Ti2Pt2S3Se5 (space group Pm), P substituting for S (site 3 of 3), 1 in 6; rVV10; average DOS within approximately ±0.4 eV of the Fermi level 0.392 states/eV per atom
Ta<sub>2</sub>Nb<sub>2</sub>TiC<sub>5</sub> (space group R3m, rhombohedral), vanadium-for-Nb substitution (site 2 of 2), 1-in-8 replacement; DFT (PBEsol); average DOS within approximately ±0.4 eV of the Fermi level 0.339 states/eV per atom
ZnAl5S8 (space group F-43m), P substituting for S (next to 3 Al and 1 Zn), 1 in 32; WC; average DOS within approximately ±0.4 eV of the Fermi level 0.143 states/eV per atom
TaCo<sub>2</sub>Ni (space group P4/mmm, tetragonal), neutral Ni antisite on the Ta site, 32-atom host supercell; DFT (r2SCAN); average DOS within approximately ±0.4 eV of the Fermi level 0.491 states/eV per atom; spin polarization P close to the Fermi level -74.23 %; net spin magnetisation per cell 11.75 μB; highest spin moment of any atom 1.050 μB
Ta<sub>4</sub>W<sub>2</sub>Mo<sub>3</sub> (space group P-3m1, trigonal), Ti-for-Mo substitution (8-fold site), 1-in-12 replacement; vdW-DF3-opt1; average DOS within approximately ±0.4 eV of the Fermi level 0.684 states/eV per atom
Ca2Cu4Zn3Al (space group P-4m2), neutral Cu-on-Zn antisite (4-fold site), 30-atom cell; vdW-DF-C09; average DOS within approximately ±0.4 eV of the Fermi level 0.442 states/eV per atom
LaPd<sub>4</sub>Pt<sub>2</sub>Sb (space group P-4m2, tetragonal); DFT (PBEsol); average DOS within approximately ±0.4 eV of the Fermi level 0.361 states/eV per atom; LaPd<sub>6</sub>Sb–LaPt<sub>6</sub>Sb mixing energy (P4/mmm endmembers as reference) -12.17 meV per atom
ZrAu6Ag (space group C2/m), neutral Ag vacancy, 32-atom cell; DFT (r2SCAN); average DOS within approximately ±0.4 eV of the Fermi level 0.402 states/eV per atom
D024 TiPt3 (space group P63/mmc); WC (remark: doubtful: the average over energy may be far from the value at the Fermi level itself, and can even change the other way); average DOS within approximately ±0.4 eV of the Fermi level 0.567 states/eV per atom
Sn<sub>5</sub>Te<sub>6</sub> (space group C2/m, monoclinic), Se-for-Te substitution (site 1 of 3), 1-in-18 replacement; DFT (LDA); average DOS within approximately ±0.4 eV of the Fermi level 0.516 states/eV per atom
MnB<sub>4</sub> (manganese tetraboride) (space group Pnnm, orthorhombic); TPSS; average DOS within approximately ±0.4 eV of the Fermi level 0.173 states/eV per atom; spin polarization P close to the Fermi level -14.69 %; highest spin moment of any atom 0.612 μB
Mn6Si3Ge (space group R3m); SCAN+rVV10; average DOS within approximately ±0.4 eV of the Fermi level 0.578 states/eV per atom; spin polarization P close to the Fermi level -45.16 %; highest spin moment of any atom 2.729 μB
NbTi<sub>2</sub>Si<sub>2</sub>C<sub>5</sub> (space group P3m1, trigonal), Ge-for-C substitution (next to 3 Si and 1 Ti), 1-in-15 replacement; BEEF-vdW; average DOS within approximately ±0.4 eV of the Fermi level 0.317 states/eV per atom
ordered BaCoSi<sub>0.5</sub>Ge<sub>0.5</sub> (space group Imma, orthorhombic); DFT (PBEsol); average DOS within approximately ±0.4 eV of the Fermi level 0.767 states/eV per atom; BaCoSi–BaCoGe mixing energy (P4/nmm endmembers as reference) 0.189 meV per atom
Ru<sub>8</sub>PtRh<sub>3</sub> (space group P-1, triclinic), dopant pair: middle; r2SCAN+SOC; average DOS within approximately ±0.4 eV of the Fermi level 0.982 states/eV per atom
V<sub>2</sub>Mo<sub>2</sub>Al<sub>3</sub> (space group R-3m, rhombohedral); hybrid DFT (HSE06); average DOS within approximately ±0.4 eV of the Fermi level 0.477 states/eV per atom